Calculated properties

Co$_{4}$Ni$_{3}$(0001) surface (#176), 9.9 Å slab; HSE (remark: doubtful); spin polarisation near the Fermi level: 48.58 %
Co3Si (P63/mmc), Cr substituting for Co, 1 in 18; mBEEF; spin polarisation near the Fermi level: -39.24 %; net spin moment of the cell: 24.14 μB; largest spin moment on one atom: 2.393 μB
SrAuBi2, (100) film, about 7 Å thick (on the ordered crystal's own axes), with Eu for the outermost Sr; HSE; spin polarisation near the Fermi level: 8.47 %; largest spin moment on one atom: 7.001 μB
Ag$_{3}$Au$_{12}$Mn (#123); vdW-DF2; spin polarisation near the Fermi level: -16.78 %; largest spin moment on one atom: 4.178 μB
CaCo$_{3}$O$_{12}$V$_{4}$ (#204), substitutional chlorine impurity at the oxygen site (Cl$_{O}$), site fraction 1/24; r²SCAN (remark: doubtful: the cells may differ in a second way, such as a distortion that only some of them made, so their differences needn't come from the stated change); spin polarisation near the Fermi level: 49.51 %; net spin moment of the cell: 23 μB; largest spin moment on one atom: 2.583 μB
CoIn$_{2}$(100) surface (#70), 3.9 Å slab; r²SCAN (remark: doubtful); spin polarisation near the Fermi level: 16.78 %
Cu$_{3}$Ni$_{2}$Pt(0001) surface (#166), 12.5 Å slab; r2SCAN+rVV10 (remark: doubtful); spin polarisation near the Fermi level: -56.95 %
Cu2Ti3CrS8 (R-3m); HSE (remark: not the ground state; doubtful); spin polarisation near the Fermi level: -74.14 %
Al$_{8}$Cr (#139), neutral aluminum-site vacancy (V$_{Al}$) (next to 10 Al and 2 Cr), periodic cell with 27 atoms; HSE (remark: doubtful); spin polarisation near the Fermi level: 9.44 %; net spin moment of the cell: 10.28 μB
Ba3ScSn2O9 (P-3m1), Ti substituting for Sn, 1 in 6; r²SCAN; spin polarisation near the Fermi level: -37.51 %; largest spin moment on one atom: 0.162 μB
δ-AuSn, substitutional vanadium impurity at the gold site, site fraction 1/16; GGA-PBEsol; spin polarisation near the Fermi level: 6.47 %; largest spin moment on one atom: 1.975 μB
TaMoSe3Te (Pmm2), Fe substituting for Mo (next to 4 Se and 2 Te), 12.5% Fe; r²SCAN; spin polarisation near the Fermi level: -5.81 %; net spin moment of the cell: 2.102 μB; largest spin moment on one atom: 2.434 μB